Calculated properties

| Formula | Space group | Method | Result |
|---|---|---|---|
| hexagonal SnGe | #187 | BEEF-vdW | density of states N(E) averaged over approximately E_F ± 0.4 eV 0.082 states/eV per atom |
| In6N2P2SbAs | P1 | r²SCAN | density of states N(E) averaged over approximately E_F ± 0.4 eV 0.057 states/eV per atom; enthalpy of mixing ΔH_mix from the Cm end members In3NPAs and In3NPSb 5.351 meV per atom |
| Pd2GaAl2 | C2/m | r2SCAN+rVV10 | density of states N(E) averaged over approximately E_F ± 0.4 eV 0.225 states/eV per atom |
| tetragonal Y4RuNi | #97 | GGA-PBEsol | density of states N(E) averaged over approximately E_F ± 0.4 eV 1.118 states/eV per atom; maximum phonon frequency at Γ (simulation cell) 182.9 1/cm |
| trigonal TaMoN2 | #150 | r²SCAN | density of states N(E) averaged over approximately E_F ± 0.4 eV 0.485 states/eV per atom |
| rhombohedral PdCu3 | #166 | LDA | density of states N(E) averaged over approximately E_F ± 0.4 eV 0.374 states/eV per atom |
| monoclinic La2Ir2Pd | #12 | HSE | density of states N(E) averaged over approximately E_F ± 0.4 eV 0.433 states/eV per atom |
| antiperovskite Sc3SnC | - | M06-SX | density of states N(E) averaged over approximately E_F ± 0.4 eV 0.347 states/eV per atom |
| tetragonal ZrTi2CuGa2 | #139 | BEEF-vdW | density of states N(E) averaged over approximately E_F ± 0.4 eV 0.847 states/eV per atom |
| tetragonal Ir2CuZn | #99 | r²SCAN | density of states N(E) averaged over approximately E_F ± 0.4 eV 0.691 states/eV per atom |
| VCrNi10 | C2/m | LDA+SOC | density of states N(E) averaged over approximately E_F ± 0.4 eV 1.324 states/eV per atom; largest local magnetic moment (spin contribution) 0.719 Bohr magnetons; maximum absolute local orbital moment 0.009 Bohr magnetons |
| hexagonal ZrMoN2 | #174 | r2SCAN-L | density of states N(E) averaged over approximately E_F ± 0.4 eV 0.217 states/eV per atom |